Computed values

We ran HSE06 on V_Si near the SiO2/Si(111) interface (7.8 Å into the Si from interface 2, at a site bonded to 4 Si) (remark: one site in one model) and found that its total spin magnetic moment (q = +1) is 1 Bohr magnetons, its minimum Si–Si distance across the vacancy (q = +1) is 3.17 Å and its Hirshfeld spin population of the most spin-polarized atom, Si, charge state +1 is 0.42 Bohr magnetons.
We ran r2SCAN+rVV10 on r2SCAN geometries on the recoil ejection of N from the surface of AlN(0001) terminated by OH on 75 % and H2O on 25 % of the top-layer Al atoms (kick along the outward normal to the N atom, which has 4 N-Al bonds to the surface and lies 2.87 Å below the highest atom, 1.00 nm² cell at 0 K) (remark: not checked against measurements) and found that its frozen-geometry removal energy E_rem of neutral N is 11.52 eV.
When a-In-Ga-O (In:Ga = 1:2) containing an H_i defect (180-atom sample no. 7, Fermi level at the conduction band minimum, against ½H2) is calculated with DD-PBE0 (remark: a learned potential made the glass; the activation energy is too high, to judge by measurements), the ΔEf(min) + ΔEm(long-range) for charge state +1 is 0.81 eV.
We ran r²SCAN on Sb substituting for Ta in hexagonal tantalum diboride (TaB2) (P6/mmm, No. 191) and found that its q_Bader(Sb) is 1.14 e, its magnetic moment on the Sb atom is 0 Bohr magnetons, its relaxation volume is 8.2 Å^3, its minimum Sb-B distance is 2.48 Å and its minimum Sb-Ta distance is 3.12 Å.
When gaseous NbCl5(NCMe) (name: (acetonitrile)pentachloroniobium) is calculated with ωB97M-V//ωB97X-D3(BJ), the weight of Nb-centered 4d orbitals in the fragmented anion's excess-electron orbital is 67 %, the weight of Cl-centered 3p orbitals in the fragmented anion's excess-electron orbital is 27 %, the excess-electron MO character beyond the occupied free-atom AO shells in the dissociated anion is 6 % and the ⟨r²⟩^(1/2) of the extra electron's orbital in the dissociated anion is 1.6 Å.
We ran r²SCAN on interstitial Br in TiAl3 (I4/mmm) (most stable site, Br takes a site of Al and pushes that atom out, Br next to 6 Al and 3 Ti, host Al displaced off the lattice sites) and found that its minimum Br-Al distance is 2.48 Å, its minimum Br-Ti distance is 2.61 Å and its off-centre distance of bromine from the closest ideal aluminum site (vacated) is 0.47 Å.
We ran r2SCAN+rVV10 on a substrate-free HfO2 film with a thickness of 8 cation layers, cut parallel to the (011) plane of the polar Pca21 crystal (polar axis c, with 3 × (O replaced by NH) on each face per 37 Å² cell) (remark: not checked against measurements; it may have no barrier to the lower form; sensitive to the arrangement of H; only metastable) and found that its vacuum level difference between the polar faces (positive minus negative) is -0.86 eV.
When a V_O + NH complex near the a-La2O3/a-SiO2 interface (1.8 Å into the amorphous La2O3 from interface 1) is calculated with r²SCAN (remark: one site in one model; a metastable level in HSE06; the glass itself may hold the carrier; the passivant doesn't stay bonded at the defect; its depth differs with its charge; the same calculation in HSE06 missed its lab check), the ε(-1/-2) − E_VBM, a-La2O3 is 2.88 eV.
We ran RPBE//r2SCAN+rVV10 on the etch step (*N)3Si(NH2) + HF(g) + H2O(g) → (*N)3SiF + H2O(g) + NH3(g) (HF replacing NH2, with H2O as the proton's relay) on β-Si3N4(10-10) with 4.5 NH2 and 4.5 NH per nm² (1.32 nm² cell) (remark: not checked against measurements; a proton is already shared or passed in the adsorbed state) and found that its total adsorption energy of the two co-adsorbed reactants (negative for exothermic adsorption) is -1.02 eV.
We ran r²SCAN on a pair made of interstitial H and P substituting for Te in cubic zinc telluride (ZnTe) (F-43m, No. 216) (charge 0, C3v symmetry, local vibrational mode: the 2nd highest of 7 found about its light atoms, a bend or wag of H across its bond to P, 2-fold degenerate) (remark: the defect has a further local mode, which wasn't calculated) and found that its wave number within the harmonic approximation is 523 cm⁻¹, its harmonic wavenumber for a supercell of 64 lattice sites with single-k-point sampling is 549 cm⁻¹ and its harmonic wavenumber with deuterium substituted for the hydrogen atom of the defect is 396 cm⁻¹.
We ran PBEsol on a perovskite (BaTiO3)_8 cell with In occupying 1 and Ta occupying 1 of the Ti positions (lowest arrangement found, stress-free, space group Cm, pseudocubic axes a ≤ b ≤ c) (remark: not checked against measurements) and found that its lattice parameter a is 4.013 Å, its cell parameter along the b axis is 4.013 Å, its c-axis lattice constant is 4.078 Å, its cell volume divided by the number of formula units is 65.66 Å^3, its average M–X–M angle between connected octahedra is 173.2 ° and its greatest deviation of any interaxial angle from 90° is 0.2 °.
When Pt(s) formation from Pt(CH3)2(CO)2(g) and 7 H2O2(g) with 2 CO2(g), 2 CO(g) and 10 H2O(g) as by-products is calculated with RPBE//rev-vdW-DF2 (remark: this method missed its lab check, putting depositions too far uphill), the reaction energy (electronic) is -21.10 eV, the ΔG_rxn (200 °C, each gas at 1 bar) is -25.02 eV, the ΔG_rxn (300 °C, each gas at 1 bar) is -25.80 eV and the ΔG_rxn (400 °C, each gas at 1 bar) is -26.55 eV.
We ran PBEsol on Br at the coincidence interface of Cu(111) with Ru(0001) (one solute atom per 0.72 nm², matched at 13:12 surface cells, rotated by 16.1°, Ru strained by -2.7% and -2.7%) (remark: not checked against measurements; an idealized interface, with no sites tried inside the Ru) and found that its impurity segregation energy from substitutional solution in bulk copper, energetically most favourable site (negative if bound) is -0.42 eV.
We ran HSE06 on Zr substituting for Mg in cubic ordered Mg0.25Zn0.75Se (P-43m, No. 215) (an ordered alloy) and found that its shortest Zr–Se bond length, q = +2 is 2.55 Å, its off-centre displacement of the Zr atom at charge +2 is 0.01 Å, its shortest Zr–Se bond length, q = +1 is 2.59 Å, its off-centre displacement of the Zr atom at charge +1 is 0.01 Å, its shortest Zr–Se bond length, q = 0 is 2.64 Å and its off-centre displacement of the Zr atom at charge 0 is 0.01 Å.
We ran RPBE//r2SCAN+rVV10 on the reaction Al(N2H4)2* + 3 F* → Al vacancy + AlF3(N2H4)2(g) at a top Al atom (originally bonded to 6 F) on α-AlF3(01-12) at the hexacoordinated surface site (1.92 nm² cell) (remark: not checked against measurements; a state may be metastable) and found that its E_des of the etch product is 2.37 eV.
We ran r2SCAN+rVV10 on a Ta atom (bonded to 5 Cl, and to 3 Co of the surface) of intact adsorbed TaCl5 on uncovered (0001) face of cobalt (coverage 1.19 per nm²) and found that its shortest Ta–Cl bond length is 2.36 Å, its longest Ta-Cl bond distance is 2.57 Å, its shortest adsorbate–surface Ta–Co distance is 2.41 Å, its longest Ta–Co(surf) bond length is 2.77 Å and its Δz above the uppermost heavy atom of the adsorbate-free surface is 2.2 Å.
We ran RPBE//rev-vdW-DF2 on the reaction Al(CH3)3* → Al(CH3)2* + CH3* on Al-terminated θ-CuAl2(001) precovered with 6.8 I per nm² (1.46 nm² cell) (remark: the surface itself rearranges; the layer rearranges into a higher form than its reference, and a lower one may exist; any barrier to entering the layer is left out; only an estimate, as no saddle converged) and found that its TS energy vs. gas-phase reactant is 1.39 eV.
We ran harmonic transition-state theory on rev-vdW-DF2 on the reaction MoO(C6H6)* → Mo(C6H6)* + O* on Mo(110) precovered with 10.7 O per nm² (1.12 nm² cell) (remark: this method missed its lab check on clean surfaces' barriers; the layer rearranges into a higher form than its reference, and a lower one may exist; the layer has a lower arrangement that the search missed; the barrier may be far too high, as the path may not begin at the reactant's lowest pose; may be too fast, as any rise to the separated fragments isn't counted) and found that its log10 kf(400 °C) in s⁻¹ is 0.6.
When V migration by the interstitial mechanism in C (Fd-3m) (path: the lowest for long-range travel, charge +1) is calculated with HSE06 (remark: the same calculation in r2SCAN missed its lab check), the ΔP_min, lowest principal value of the transition-state elastic dipole tensor less the orientational average of the ground-state one (P > 0 for expansion) is -44.4 eV, the middle eigenvalue of ΔP = P_saddle − ⟨P_ground state⟩, with ⟨ ⟩ the average over orientations (positive for lattice expansion) is 24.9 eV and the largest eigenvalue of ΔPij = Pij(saddle) − ⟨Pij(ground state)⟩ averaged over orientations (positive for lattice expansion) is 24.9 eV.
We ran harmonic transition-state theory on rev-vdW-DF2 on the reaction SiH3CH3* → CH3* + SiH3* on Si-terminated PtSi(011) (axes b < a < c) precovered with 5.1 F per nm² (1.58 nm² cell) (remark: this method missed its lab check on clean surfaces' barriers; the surface itself rearranges; the layer rearranges into a higher form than its reference, and a lower one may exist) and found that its log10 of the reverse rate constant in s⁻¹ at 300 °C, per site at unit coverages is -4.7.
When a pair made of Se at a substitutional site and B at a substitutional site in diamond cubic silicon (Fd-3m, No. 227) (net spin 0 μB at charge +1 and 1 μB at charge 0) is calculated with HISS, the configuration coordinate displacement ΔQ for the +1/0 transition is 0.66 amu^½ Å and the largest shift in atomic position between the relaxed +1 and 0 charge states is 0.09 Å.
When a pair made of F substituting for O and F substituting for O in monoclinic zirconium dioxide (P2_1/c, No. 14) (charge +1, spin 1/2, on the O site with 3 Zr at a mean 2.09 Å and the O site with 3 Zr at a mean 2.09 Å, about C1 symmetry, nucleus: Zr with 7 O at 2.07 to 2.27 Å, 3.28 Å from the atom with the most spin) is calculated with DD-PBE0 on HSE06 geometries (remark: not checked against measurements), the ⁹¹Zr nuclear quadrupole coupling constant (NQCC) is -16.9 MHz.
We ran HSE06 on r2SCAN geometries on an O atom (bonded to 3 Ga; 3.08 Å from the defect) at an O vacancy (charge +2; the missing O was bonded to 3 Ga; nearest metals Ga at 1.6 Å, Ga at 2.2 Å, Ga at 2.6 Å, Ga at 3.3 Å and Ga at 3.4 Å) in a-Ga-Zn-O (cation ratio Ga:Zn = 5:1) (remark: such values missed their lab check; a learned potential made the glass; includes a lasting rearrangement of the glass) and found that its ¹⁷O quadrupole coupling C_Q (eQV_zz/h) is 5.15 MHz.
We ran HSE06 on r2SCAN geometries on a Zn atom (bonded to 4 O at 1.89 to 2.04 Å) in a-In-Zn-O (cation ratio In:Zn = 1:5) (defect-free, quenched sample 4) (remark: such values missed their lab check; a learned potential made the glass; the sign means little, as η is near 1) and found that its ⁶⁷Zn NMR quadrupolar coupling parameter C_Q is 26.4 MHz.